{"compound": "La4LiGaO8", "space_group": "C2/m", "method": "PBEsol", "mean distance between the lithium site and the 4 closest atoms [Å]": 1.930}